First-principles data

formula, symmetry, system, theory, remark, result
MoTiN₂O₂, C2/m, +1% biaxial strain parallel to (010), HSE06, -, calculated energy gap 2.58 eV
ordered BiSbS₁.₅Se₁.₅, R3m, uniaxially strained by +1% along [11̄00], revPBE+D3, doubtful: the gap is so narrow that the bands may be inverted, orientationally averaged effective hole mass (harmonic average) 0.233 m_0
Ga₅MgP₄, R3m, -, PBE, -, atomic volume 22.7 Å³ per atom
RuHfSr₂O₆, P4/mmm, under 10 GPa pressure, r2SCAN, -, density of states within about 0.2 eV of the Fermi energy 0.413 states/eV per atom
ordered Ge₀.₅Si₀.₅C, P6₃mc, cell parameters taken from TiSiC₂, HSE03, -, calculated lowest direct bandgap 3.898 eV
Al₂In₂N₃As, Pm, applied [100]–[010] shear of +2.25%, PBEsol, -, mean nearest-neighbour (NN) spacing 2.033 Å; shortest bond length from As to its first coordination sphere 2.342 Å; longest As bond length in the first coordination shell 2.554 Å
Zr₃Si₃N₈, R3, -1.5% biaxial strain parallel to (0001), MACE-MPA-0 (machine-learned potential), -, energy relative to the unstrained structure 4.343 meV/atom; mean in-plane normal stress in the tension-positive convention -4.053 GPa
WTi₃Si₈, Amm2, uniaxially strained by +2% along [100], PBE, -, longest Ti bond length in the first coordination shell 2.799 Å; average transverse strain -0.641 %
PtNi3Al4, Pm, +2% uniaxial strain along [010], PBE, -, calculated energy gap 0.00 eV
Tl₄C₂Ge, R3m, -, LDA, -, calculated energy gap 0.00 eV
lithium zinc antimonide, P6₃mc, uniaxially strained by +2.4% along [010], LDA, doubtful: the gap is so narrow that the bands may be inverted, orientationally averaged effective hole mass (harmonic average) 0.150 m_0
Co₃Rh₃WTa, P4̄m2, -, r2SCAN, doubtful: it includes the strain energy of another functional's geometry, formation energy from the elements -0.23 eV/atom